Relaxed structures from a DFT study of the gas-phase protolysis Pt(CH3)Cp(OH)2 + H2O → PtCp(OH)3 + CH4

They can include metastable forms and fragments. Learned potentials proposed many of the starting structures.

A free molecule (5 C, 8 H, 3 O and 1 Pt atoms, singlet), relaxed in ωB97X-D3(BJ):
17
pbc="F F F"
Pt -0.06 0.259 -0.45
C -0.754 -1.401 0.827
H -1.562 -2.062 0.52
C 0.653 -1.585 0.532
H 1.088 -2.412 -0.027
C 1.354 -0.478 1.082
H 2.42 -0.284 0.968
C 0.408 0.414 1.691
H 0.635 1.353 2.193
C -0.892 -0.188 1.551
H -1.834 0.262 1.862
O -0.533 -0.432 -2.243
H -1.262 0.159 -2.487
O 1.232 1.354 -1.461
H 1.145 0.97 -2.348
O -1.318 1.707 -0.91
H -0.719 2.363 -1.3

A free molecule (5 C, 8 H, 3 O and 1 Pt atoms, triplet), relaxed in ωB97X-D3(BJ):
17
pbc="F F F"
Pt 0.061 -1.247 -0.386
C -0.843 0.738 -0.658
H -1.535 0.586 -1.487
C -1.062 0.315 0.678
H -1.948 -0.214 1.031
C -0.202 1.135 1.535
H -0.128 1.038 2.62
C 0.518 2.026 0.728
H 1.263 2.743 1.078
C 0.151 1.815 -0.607
H 0.549 2.336 -1.48
O 1.823 -0.693 0.081
H 1.86 0.227 0.379
O 0.804 -2.995 -0.817
H 1.755 -2.962 -0.649
O -1.622 -1.965 -0.893
H -1.444 -2.883 -1.154

The reactants' complex (6 C, 12 H, 3 O and 1 Pt atoms, singlet), relaxed in ωB97X-D3(BJ):
22
pbc="F F F"
Pt 0.39 0.358 -0.089
C 1.879 -0.296 -1.322
H 2.836 -0.328 -0.78
H 1.939 0.39 -2.176
H 1.611 -1.297 -1.687
C 0.9 0.005 2.007
H 1.828 0.344 2.464
C 0.684 -1.253 1.354
H 1.443 -2.01 1.161
C -0.669 -1.288 0.905
H -1.158 -2.08 0.339
C -1.335 -0.101 1.417
H -2.373 0.154 1.204
C -0.387 0.677 2.087
H -0.551 1.668 2.508
O -0.653 0.584 -1.779
H -0.494 1.52 -1.971
O 0.969 2.217 -0.505
H 1.897 2.205 -0.767
O -2.984 -0.613 -1.085
H -2.204 -0.123 -1.445
H -3.568 -0.735 -1.841
